1. CrFe2Al(110) surface [P4/mmm], film 7.8 angstroms in thickness: GGA-PBEsol (remark: doubtful) work function 4.92 eV
2. Ca6IrAg5 [C2/m], Pd substituting for Ag (next to 8 Ca), 1 in 15: GGA-PBEsol density of states within about 0.4 eV of the Fermi level 0.536 states/eV per atom
3. Co3Ag2Cu3 [Cm]: LDA density of states within about 0.4 eV of the Fermi level 1.081 states/eV per atom, spin polarisation near the Fermi level -66.26 %, largest spin moment on one atom 1.525 μB
4. SnGe9 [I-4m2]: r²SCAN density of states within about 0.4 eV of the Fermi level 0.032 states/eV per atom
5. NaAgIn2Te4 [I-4], neutral antisite Ag on the In sublattice (site 2 of 2), 32-atom supercell: LDA (remark: doubtful: the moment doesn't fit the electron count, so bands are partly filled on this k-mesh) net spin moment of the cell 0.870 μB, largest spin moment on one atom 0.128 μB
6. RuFeSi [Cmcm]: GGA-PBEsol volume 12.0 Å³ per atom
7. Au5Ag(10-10) surface [P-62m], film 17.2 angstroms in thickness: r2SCAN+SOC density of states within about 0.2 eV of the Fermi level 0.295 states/eV per atom
8. Cu2TlAlS4 [I-4]: HSE computed band gap 1.36 eV
9. Sc5FeZn4 [P4/mmm], Cd-on-Zn substitution (next to 8 Sc and 6 Zn), 1/16 substitution: LDA (remark: doubtful: it includes the strain energy of another functional's geometry) substitution energy 0.25 eV
10. Mg2Pt6B [Fm-3m], neutral Mg vacancy, 36-atom cell, from the pure elements: r2SCAN+D3(BJ)-ATM defect formation energy 3.73 eV
11. Sr2MnTeO6(100) surface [I4/m], film 8.4 angstroms in thickness: r²SCAN (remark: not the ground state) work function 5.11 eV
12. HfTiMoSi6 [P2], Sc-on-Ti substitution, 1/4 substitution: GGA-PBEsol substitution energy 0.65 eV
13. KCl2 [C2/m]: HSE computed band gap 4.37 eV
14. Ba3NiGe2O8 [P-3m1]: r²SCAN computed widest gap near the Fermi level 2.772 eV, computed gap between filled and empty levels 2.772 eV
15. LaPtSiGe [Amm2]: BLYP (remark: doubtful: it includes the strain energy of another functional's geometry) energy of formation -0.80 eV per atom
16. CdHg4SSe4 [I-4m2], (100) surface, 4.3 Å film: r²SCAN mean distance to the nearest neighbour 2.556 Å, distance between the film's outermost nuclei 2.849 Å, shortest distance between two atoms 2.471 Å